DFT results

Y6PtSe2S3 in C2/m / r2SCAN / unscreened Drude plasma frequency ħω_p: 2.86 eV / lowest unscreened intraband plasma energy over electric-field directions: 2.20 eV / energy of the lowest-lying plasmon: 16.61 eV / localized surface plasmon resonance quality factor −ε1/ε2 at 633 nm: 0.66 / percentage of solar radiation absorbed by an opaque slab: 48 % / visible light transmittance of a 10 nm film: 60 %
Ti₂RuIn in P4/mmm, No. 123 / r2SCAN / unscreened Drude plasma frequency ħω_p: 3.33 eV / lowest unscreened intraband plasma energy over electric-field directions: 3.17 eV / energy of the lowest-lying plasmon: 13.35 eV / percentage of solar radiation absorbed by an opaque slab: 44 % / visible light transmittance of a 10 nm film: 17 % / width of the energy range where the principal components of Re ε differ in sign: 0.00 eV
Ca2Ni4ZnSn3 in P-4m2 / r2SCAN / unscreened Drude plasma frequency ħω_p: 4.50 eV / lowest unscreened intraband plasma energy over electric-field directions: 3.75 eV / energy of the lowest-lying plasmon: 12.93 eV / localized surface plasmon resonance quality factor −ε1/ε2 at 633 nm: 0.53 / percentage of solar radiation absorbed by an opaque slab: 37 % / visible light transmittance of a 10 nm film: 36 %
La2Ni3AgAs4 in P-4m2 / r2SCAN / unscreened Drude plasma frequency ħω_p: 3.19 eV / lowest unscreened intraband plasma energy over electric-field directions: 2.63 eV / energy of the lowest-lying plasmon: 15.79 eV / percentage of solar radiation absorbed by an opaque slab: 49 % / visible light transmittance of a 10 nm film: 28 % / width of the energy range where the principal components of Re ε differ in sign: 0.00 eV
Y₃Au₄Al₂ in Amm2, No. 38 / r2SCAN / unscreened Drude plasma frequency ħω_p: 3.90 eV / lowest unscreened intraband plasma energy over electric-field directions: 2.92 eV / energy of the lowest-lying plasmon: 12.60 eV / localized surface plasmon resonance quality factor −ε1/ε2 at 633 nm: 0.13 / percentage of solar radiation absorbed by an opaque slab: 41 % / visible light transmittance of a 10 nm film: 27 %
Mg4Rh2Ag3 in P-3m1 / r2SCAN / unscreened Drude plasma frequency ħω_p: 5.35 eV / lowest unscreened intraband plasma energy over electric-field directions: 4.61 eV / energy of the lowest-lying plasmon: 10.68 eV / localized surface plasmon resonance quality factor −ε1/ε2 at 633 nm: 0.90 / percentage of solar radiation absorbed by an opaque slab: 32 % / visible light transmittance of a 10 nm film: 37 %
MgPtCuIn in F-43m, No. 216 / r2SCAN / unscreened Drude plasma frequency ħω_p: 7.97 eV / energy of the lowest-lying plasmon: 12.44 eV / localized surface plasmon resonance quality factor −ε1/ε2 at 633 nm: 1.2 / percentage of solar radiation absorbed by an opaque slab: 26 % / visible light transmittance of a 10 nm film: 45 % / interband ε2 averaged over 800–2500 nm: 18
TaV₂P in Cmcm, No. 63 / r2SCAN / unscreened Drude plasma frequency ħω_p: 3.52 eV / lowest unscreened intraband plasma energy over electric-field directions: 3.41 eV / energy of the lowest-lying plasmon: 22.00 eV / percentage of solar radiation absorbed by an opaque slab: 42 % / visible light transmittance of a 10 nm film: 20 % / width of the energy range where the principal components of Re ε differ in sign: 0.00 eV